Computed values

- Ag2BaMg3 (P6/mmm, No. 191): PBEsol density of states within about 0.4 eV of the Fermi level 0.573 states/eV per atom
- CCuNSe (P63mc, No. 186): r2SCAN formation energy 0.21 eV/atom
- Ag2HfHgLi2 (Cm, No. 8): HSE06 formation energy -0.01 eV/atom
- BaGaNbO6Sr (F-43m, No. 216), 1 + 1 superlattice: HSE06 formation energy -2.82 eV/atom
- Ag8Bi2InSb (P-4m2, No. 115), 1 + 1 superlattice: AM05 density of states within about 0.4 eV of the Fermi level 0.351 states/eV per atom
- Au2CuLa (Cmcm, No. 63): r2SCAN formation energy -0.55 eV/atom
- GaHf2Ni2Pd2Zn (P-4m2, No. 115), 2 + 2 superlattice: OFR2 density of states within about 0.4 eV of the Fermi level 0.589 states/eV per atom
- ordered GeS0.5Te0.5 (Pm, No. 6): r²SCAN+rVV10 density 4.924 g/cm³, mean distance to the nearest neighbour 2.518 Å, lattice constant a 6.508 Å, lattice constant b 3.881 Å, lattice constant c 8.357 Å, β of the conventional cell 103.1 °